First-principles data

The (110) surface of Pt3AuZn2 in P4/mmm (4.0 Å film) was studied in HSE06, where its work function equals 5.09 eV.
Within HSE06, the (110) surface of HgSb2 in I41/amd (4.1 Å film) is found to have a CBM depth below vacuum of 3.43 eV.
As incorporated on the Te sublattice (site 2 of 6) in trigonal Zn2CdBe3Te6 in No. 156 (1 in 24) was studied in PET-OMat-S (machine-learned potential), where its substitution energy E_sub equals 0.66 eV.
Within PBEsol+DMFT, trigonal Co4MoNb in No. 164 is found to have a largest paramagnetic-state d-shell local moment at long times of 0.352 Bohr magnetons, a largest instantaneous d-shell moment m_inst of 1.788 Bohr magnetons and a quasiparticle mass enhancement of 1.430.
Ba incorporated on the Ca sublattice in hexagonal In2Pd4YCa in No. 187 (1 in 4) was studied in r2SCAN, where its lattice parameter along the a axis equals 4.593 Å, its lattice parameter c equals 9.216 Å, its average distance from the impurity site to the 8 nearest atoms equals 3.184 Å and its per-atom volume change ΔV/V0 equals 2.933 %.
Within PBEsol, the (100) facet of orthorhombic Ni3CoFe2 in No. 65 (5.2 Å film) is found to have a net magnetization of 1.63 μB/atom.
The (11-20) facet of rhombohedral Sc2MgO in No. 160 (6.4 Å film) was studied in r2SCAN, where its near-Fermi-level density of states (DOS, window half-width ≈ 0.2 eV) equals 0.863 states/eV per atom.
Mg incorporated on the Zn sublattice (next to 8 Ca) in monoclinic Zn5AuCa6 in No. 12 (1 in 15) was studied in HSE06, where its near-Fermi-level density of states (DOS, window half-width ≈ 0.4 eV) equals 0.549 states/eV per atom.
tetragonal Bi2AgSbTe4 in No. 139 was studied in BLYP (remark: doubtful: it includes the strain energy of another functional's geometry), where its ΔEf equals 0.03 eV per atom.
Nb substituting for Cu in 2H-ScCuO2 in P63/mmc (1 in 8) was studied in r2SCAN, where its lattice parameter along the a axis equals 3.217 Å, its lattice parameter c equals 11.51 Å, its average distance from the impurity site to the 2 nearest atoms equals 1.931 Å and its per-atom volume change ΔV/V0 equals 1.451 %.
Within SevenNet-0 (machine-learned potential), the (11-20) facet of hexagonal YCaS2 in No. 194 (5.8 Å film) is found to have a γ_surf of 0.75 J m⁻².
Within mTASK, a neutral Mo vacancy (site 5 of 6) in NbMo11Al4 in Amm2 (32-atom cell) is found to have a near-Fermi-level density of states (DOS, window half-width ≈ 0.4 eV) of 0.489 states/eV per atom.
Within r²SCAN+SOC, the (10-11) surface of Ag4In in R-3m (7.7 Å film) (remark: doubtful: it includes the strain energy of another functional's geometry) is found to have a γ_surf of 0.69 J m⁻².
RbMnBr3 in P63/mmc was studied in SevenNet-l3i5 (machine-learned potential) (remark: not the ground state), where its stiffness matrix element C11 equals 21.06 GPa, its stiffness matrix element C12 equals 9.27 GPa, its stiffness matrix element C13 equals 5.44 GPa, its stiffness matrix element C33 equals 31.81 GPa and its stiffness matrix element C44 equals -1.96 GPa.
A neutral Y vacancy (site 2 of 2) in Y3MoC3 in Cmcm (28-atom cell, from the pure elements) was studied in r²SCAN+rVV10, where its formation enthalpy equals 5.34 eV.
Within PET-OMat-S (machine-learned potential), Ga incorporated on the Al sublattice (next to 12 Sc) in monoclinic Al3Sc5 in No. 12 (1 in 12) is found to have a substitution energy E_sub of -0.24 eV.
monoclinic Cd3LiCsO4 in No. 8 was studied in TM, where its harmonic mean of the directional hole effective masses equals 0.861 m_0.
A neutral vacant Ni site (site 3 of 3) in orthorhombic Al2ZnNi5 in No. 65 (32-atom cell, from the pure elements) was studied in HSE06 (remark: doubtful: it includes the strain energy of another functional's geometry), where its formation enthalpy equals 1.53 eV.
monoclinic TaTe3 in No. 11 was studied in r²SCAN+D3(BJ), where its ΔEf equals -0.34 eV per atom.
Within PET-OMat-S (machine-learned potential), Ni incorporated on the Co sublattice in trigonal Sn2AuCo in No. 164 (1 in 9) is found to have a substitution energy E_sub of -0.33 eV.
The (11-20) facet of trigonal MnTlSbI6 in No. 149 (3.8 Å film) was studied in PBEsol+DMFT, where its largest paramagnetic-state d-shell local moment at long times equals 4.866 Bohr magnetons and its largest instantaneous d-shell moment m_inst equals 4.880 Bohr magnetons.
Within BEEF-vdW, a neutral vacant Ni site in tetragonal Ga2NiRh4Mn in No. 123 (32-atom cell, from the pure elements) (remark: doubtful: it includes the strain energy of another functional's geometry) is found to have a formation enthalpy of 0.70 eV.
Within MACE-MPA-0 (machine-learned potential), the (010) facet of monoclinic CoLaC2 in No. 9 (13.5 Å film) is found to have a γ_surf of 1.29 J m⁻².
Within r2SCAN, Ti5Nb in Amm2 is found to have a lattice parameter along the a axis of 4.438 Å, a lattice parameter b of 3.251 Å, a lattice parameter c of 14.48 Å, a ρ_calc of 5.281 g/cm³, a mean nearest-neighbor separation of 2.800 Å and a shortest interatomic distance of 2.790 Å.
Within HSE06, neutral Se on the In site in monoclinic InTa2Se2S2 in No. 8 (35-atom cell, from the pure elements) (remark: doubtful: it includes the strain energy of another functional's geometry) is found to have a formation enthalpy of 0.63 eV.
tetragonal SnZnCs2Se4 in No. 121 was studied in WC (remark: doubtful: it includes the strain energy of another functional's geometry), where its ΔEf equals -0.82 eV per atom.
A neutral Pd vacancy in MgPdCuO4 in Imma (28-atom cell, from the pure elements) was studied in r²SCAN+D3(BJ)-ATM, where its formation enthalpy equals 4.24 eV.
The (10-10) facet of trigonal CrLiRb2Br6 in No. 164 (6.3 Å film) was studied in PBEsol, where its CBM depth below vacuum equals 3.71 eV.
Within LDA, SrCuGaN in P4/nmm (remark: doubtful) is found to have a near-Fermi-level density of states (DOS, window half-width ≈ 0.2 eV) of 0.273 states/eV per atom.
Within HSE06, a film, in (101) orientation, of CuNb2 (about 8 Å thick, with Li for the outermost Cu) is found to have a calculated band gap Eg of 0.00 eV.
orthorhombic AlFe2Hf in No. 71 was studied in MACE-MPA-0 (machine-learned potential), where its V/N equals 13.7 Å^3/atom.
Within HISS, the (010) surface of sigma-Ni2P2O7 in P21/c (9.8 Å film) (remark: not the ground state) is found to have a calculated band gap Eg of 5.70 eV.